{"compound": "M'-yttrium orthotantalate", "system": "-1.5% biaxial strain in the (010) plane, other dimensions held", "method": "EV93", "mean electronic relative permittivity": 4.477, "long-wavelength refractive index (mean over directions)": 2.116}
{"compound": "NaScTe2", "space_group": "P6_3/mmc, hexagonal", "method": "DFT-PBEsol", "remark": "doubtful", "mean electronic relative permittivity": 9.986, "long-wavelength refractive index (mean over directions)": 3.160}
{"compound": "Li2SrSnTe3Se", "space_group": "Cm, monoclinic", "method": "r2SCAN+D3(BJ)-ATM", "remark": "doubtful", "mean electronic relative permittivity": 6.388, "long-wavelength refractive index (mean over directions)": 2.527}
{"compound": "KRbPdH2", "space_group": "Cmcm, orthorhombic", "method": "DFT (r2SCAN)", "mean electronic relative permittivity": 4.706, "long-wavelength refractive index (mean over directions)": 2.169}
{"compound": "CsSiH2", "space_group": "C2, monoclinic", "method": "DFT-PBEsol", "mean electronic relative permittivity": 3.567, "long-wavelength refractive index (mean over directions)": 1.889}
{"compound": "BaSiCl4F2", "space_group": "I4/mmm, tetragonal", "method": "DFT-PBEsol", "mean electronic relative permittivity": 2.440, "long-wavelength refractive index (mean over directions)": 1.562, "birefringence (extraordinary less ordinary index)": -0.176}
{"compound": "Cs5NaH4F2", "space_group": "Cmmm, orthorhombic", "method": "DFT-PBEsol", "mean electronic relative permittivity": 2.947, "long-wavelength refractive index (mean over directions)": 1.717}
{"compound": "cadmium selenogallate (CdGa2Se4)", "space_group": "P-42m, tetragonal", "method": "DFT-PBEsol", "remark": "doubtful", "mean electronic relative permittivity": 7.846, "long-wavelength refractive index (mean over directions)": 2.801, "experimental value": "CdGa2Se4 (I-4): electronic permittivity 6.7 (in the basal plane)"}
{"compound": "Cs2KRbAu2P2", "space_group": "Pm, monoclinic", "method": "DFT-PBEsol", "remark": "doubtful", "mean electronic relative permittivity": 7.235, "long-wavelength refractive index (mean over directions)": 2.690}
{"compound": "KRbLi2Te2", "space_group": "P4mm", "method": "DFT-PBEsol", "mean electronic relative permittivity": 4.591, "long-wavelength refractive index (mean over directions)": 2.143, "birefringence (extraordinary less ordinary index)": -0.086}
{"compound": "Al5Sb2As3", "space_group": "Cm, monoclinic", "method": "DFT (r2SCAN)", "mean electronic relative permittivity": 9.182, "long-wavelength refractive index (mean over directions)": 3.030}
{"compound": "CsLiOsO4", "space_group": "I-4", "method": "r2SCAN+D3(BJ)", "remark": "doubtful", "mean electronic relative permittivity": 2.777, "long-wavelength refractive index (mean over directions)": 1.667}
{"compound": "cubic perovskite rubidium magnesium trichloride", "method": "DFT (r2SCAN)", "mean electronic relative permittivity": 2.708, "long-wavelength refractive index (mean over directions)": 1.646, "birefringence (extraordinary less ordinary index)": 0.000}
{"compound": "CaY2TiO6", "space_group": "R3, rhombohedral", "system": "on the lattice of CaIn2TiO6", "method": "r2SCAN+D3(BJ)-ATM", "mean electronic relative permittivity": 4.240, "long-wavelength refractive index (mean over directions)": 2.059, "birefringence (extraordinary less ordinary index)": -0.048}
{"compound": "Ca3WO6", "space_group": "C2/m", "method": "DFT-PBEsol", "mean electronic relative permittivity": 4.419, "long-wavelength refractive index (mean over directions)": 2.102}
{"compound": "Sr2LuAsO6", "space_group": "Fm-3m, cubic", "method": "DFT-PBEsol", "mean electronic relative permittivity": 4.240, "long-wavelength refractive index (mean over directions)": 2.059, "birefringence (extraordinary less ordinary index)": 0.000}
{"compound": "Sr5MgSe6", "space_group": "C2/m, monoclinic", "method": "DFT (r2SCAN)", "mean electronic relative permittivity": 4.911, "long-wavelength refractive index (mean over directions)": 2.216}
{"compound": "ScInZnSe3", "space_group": "Cmcm, orthorhombic", "system": "+1% biaxial strain in the (010) plane", "method": "DFT-PBEsol", "remark": "doubtful", "mean electronic relative permittivity": 11.01, "long-wavelength refractive index (mean over directions)": 3.319}
{"compound": "Na2ThAu2Te4", "space_group": "C2/m", "method": "DFT-PBEsol", "remark": "doubtful", "mean electronic relative permittivity": 10.07, "long-wavelength refractive index (mean over directions)": 3.174}
{"compound": "GaPOS3", "space_group": "P1, triclinic", "method": "DFT-PBEsol", "mean electronic relative permittivity": 4.995, "long-wavelength refractive index (mean over directions)": 2.235}
{"compound": "NaIrTe2", "space_group": "P63/mmc", "method": "DFT (r2SCAN)", "remark": "doubtful", "mean electronic relative permittivity": 12.56, "long-wavelength refractive index (mean over directions)": 3.545}
{"compound": "Fr4K2IBr5", "space_group": "Cm, monoclinic", "method": "DFT (r2SCAN)", "mean electronic relative permittivity": 2.570, "long-wavelength refractive index (mean over directions)": 1.603}
{"compound": "Li2MgZnSb2", "space_group": "P-4m2, tetragonal", "method": "DFT-PBEsol", "remark": "doubtful", "mean electronic relative permittivity": 12.39, "mean lattice thermal conductivity at 300 K [W/(m K)]": 4.042, "lattice thermal conductivity across the c axis at 300 K [W/(m K)]": 4.114, "lattice thermal conductivity along the c axis at 300 K [W/(m K)]": 3.898, "mean lattice thermal conductivity at 300 K with a single isotope of each element [W/(m K)]": 4.130, "long-wavelength refractive index (mean over directions)": 3.520}
{"compound": "BeMg3SeTeS2", "space_group": "Cm, monoclinic", "method": "DFT-PBEsol", "mean electronic relative permittivity": 5.106, "long-wavelength refractive index (mean over directions)": 2.260}
{"compound": "Zn2Sn3O8", "space_group": "C2/m, monoclinic", "method": "r2SCAN+D3(BJ)", "mean electronic relative permittivity": 3.930, "long-wavelength refractive index (mean over directions)": 1.982}
{"compound": "Al5C3N", "space_group": "P6_3mc, hexagonal", "method": "r2SCAN+D3(BJ)-ATM", "mean electronic relative permittivity": 6.477, "long-wavelength refractive index (mean over directions)": 2.545}
{"compound": "CuNbO3", "space_group": "C2/m, monoclinic", "method": "r2SCAN+D3(BJ)", "remark": "doubtful", "mean electronic relative permittivity": 5.780, "long-wavelength refractive index (mean over directions)": 2.404}
{"compound": "Na2AgCl3", "space_group": "I4/mmm", "method": "DFT-PBEsol", "mean electronic relative permittivity": 3.415, "long-wavelength refractive index (mean over directions)": 1.848, "birefringence (extraordinary less ordinary index)": -0.062}
{"compound": "KNaCdS2", "space_group": "I-4m2, tetragonal", "method": "DFT (LDA)", "remark": "doubtful", "mean electronic relative permittivity": 4.874, "long-wavelength refractive index (mean over directions)": 2.208}
{"compound": "calcium pyroantimonate (Ca2Sb2O7)", "space_group": "C2/m, monoclinic", "method": "AM05", "mean electronic relative permittivity": 3.289, "long-wavelength refractive index (mean over directions)": 1.814}
{"compound": "InGaAl3P5", "space_group": "R3m", "method": "r2SCAN+D3(BJ)", "mean electronic relative permittivity": 8.113, "long-wavelength refractive index (mean over directions)": 2.848}
{"compound": "Ba2Ca2ZnCdS6", "space_group": "Amm2, orthorhombic", "method": "DFT (r2SCAN)", "mean electronic relative permittivity": 4.843, "long-wavelength refractive index (mean over directions)": 2.201}